When HfCl4 adsorbed on a full inhibitor layer of phenylphosphonic acid (bound by PhPO3H2 + OH* → PC6H5O3* + H* + H2O; 3.3 per nm²), less one molecule per cell, on amorphous HfO2 with 6.7 OH per nm² (1.19 nm² cell) is calculated with transition-state theory on ωB97M-V//r2SCAN+rVV10 (remark: not checked against measurements; one patch of a glass that a learned potential made; with estimated vibrations), the Arrhenius activation energy of molecular desorption at 250 °C is 1.74 eV, the 150 °C rate constant for desorption as the intact molecule, as log10(k/s⁻¹) is -3.0, the 250 °C rate constant for desorption as the intact molecule, as log10(k/s⁻¹) is 1.0 and the 350 °C rate constant for desorption as the intact molecule, as log10(k/s⁻¹) is 3.7. When tricarbonyl(trimethylenemethane)ruthenium adsorbed on a full inhibitor layer of butyl(dimethylamino)dimethylsilane (bound by SiMe2(nBu)(NMe2) → SiC8H20N* + ½ H2; 1.9 per nm²), less one molecule per cell, on bare Ru(0001) surface (1.57 nm² cell) is calculated with transition-state theory on rev-vdW-DF2//r2SCAN+rVV10 (remark: not checked against measurements; with estimated vibrations), the Arrhenius activation energy of molecular desorption at 250 °C is 3.34 eV, the 150 °C rate constant for desorption as the intact molecule, as log10(k/s⁻¹) is -21.6, the 250 °C rate constant for desorption as the intact molecule, as log10(k/s⁻¹) is -14.0 and the 350 °C rate constant for desorption as the intact molecule, as log10(k/s⁻¹) is -8.8. When the reaction MoH2(C5H5)* + H2 → MoH3* + CpH on methylated amorphous SiO2 (a model of SiOCH), with 2.8 Si-CH3 and 1.4 OH per nm², carrying the product of O-H* + MoCp2H2 → O-MoH2(C5H5)* + CpH (1.45 nm² cell) is calculated with optB88-vdW//r2SCAN+rVV10 (remark: not checked against measurements; one patch of a glass that a learned potential made; the slab may have a lower form), the E(separated products) − E(separated reactants) is 3.23 eV. When tetrakis(dimethylamido)hafnium adsorbed on a full inhibitor layer of bis(dimethylamino)dimethylsilane (bound by SiMe2(NMe2)2 + H* → SiC4H12N* + C2H7N; 2.8 per nm²), less one molecule per cell, on native oxide of Co metal (wurtzite CoO(0001) model, 5.7 bridging OH groups per nm²) (1.40 nm² cell) is calculated with r2SCAN+rVV10 (remark: not checked against measurements), the non-dissociative adsorption energy (negative if bound) is -0.82 eV. When bis(cyclopentadienyl)dihydridomolybdenum adsorbed on a full inhibitor layer of acetic acid (bound by AcOH + NH2* → C2H3O2* + NH3; 4.3 per nm²) on amorphous Si3N4 surface with 4.3 NH2 nm⁻² and 4.3 NH nm⁻² (1.16 nm² cell) is calculated with transition-state theory on rev-vdW-DF2//r2SCAN+rVV10 (remark: not checked against measurements; one patch of a glass that a learned potential made; the slab has a lower form; with estimated vibrations), the Arrhenius activation energy of molecular desorption at 250 °C is 0.64 eV, the 150 °C rate constant for desorption as the intact molecule, as log10(k/s⁻¹) is 9.4, the 250 °C rate constant for desorption as the intact molecule, as log10(k/s⁻¹) is 10.9 and the 350 °C rate constant for desorption as the intact molecule, as log10(k/s⁻¹) is 11.9. When the reaction HfCp2Me2 → Hf(C5H5)2Me* + Me* (HfCp2Me2 = bis(cyclopentadienyl)dimethylhafnium) at a full inhibitor layer of butanethiol (bound by BuSH → C4H9S* + ½ H2; 6.1 per nm²) on bare Cu(111) (1.48 nm² cell) is calculated with r2SCAN+rVV10 (remark: not checked against measurements; a product has no bond to the surface, and might desorb; a surface atom is drawn up, over an unknown barrier), the ΔE_rxn (separated reactants → adsorbed products) is 2.17 eV. When the reaction [C6H6N]* + RuCpEt(CO)2 → [C6H6N]Ru(C5H5)Et(CO)* + CO (RuCpEt(CO)2 = dicarbonyl(cyclopentadienyl)(ethyl)ruthenium) at a full inhibitor layer of aniline (bound by aniline → C6H6N* + ½ H2; 4.5 per nm²), less one molecule per cell, on bare TiN(100) (1.78 nm² cell) is calculated with r2SCAN+rVV10 (remark: not checked against measurements; from a constrained structure, not a true saddle), the energy of the transition state with respect to the separated reactants is 2.46 eV and the activation energy from the adsorbed state is 3.34 eV. When the reaction Mo(PhEt)2 → C16H19Mo* + H* (by C-H scission; Mo(PhEt)2 = bis(ethylbenzene)molybdenum) on a-MoO3 surface (4.1 OH nm⁻²) representing the native oxide of molybdenum (1.46 nm² cell) is calculated with r2SCAN+rVV10 (remark: this method missed its lab check on barriers; a higher saddle may lie on the way; a lower path may exist; one patch of a glass that a learned potential made), the activation energy from the adsorbed state is 2.42 eV and the energy of the transition state with respect to the separated reactants is -0.30 eV.